Calculated properties

Crystal	System	Theory	Remark	Nuclear quadrupole coupling constant C_Q of ⁶⁷Zn [MHz]	Asymmetry η_Q of the quadrupole coupling tensor
amorphous InGaZnO₄ quenched at 3 K/ps	Zn atom (bonded to 4 O; 3.02 Å from the defect) at interstitial H (charge -1; as H on metal; nearest metals Ga at 1.6 Å, Zn at 2.0 Å, Ga at 2.7 Å, Ga at 2.8 Å and Zn at 3.0 Å)	DFT (r2SCAN)	such values missed their lab check; a learned potential made the glass; usually not the lowest form at this charge	-24.7	0.80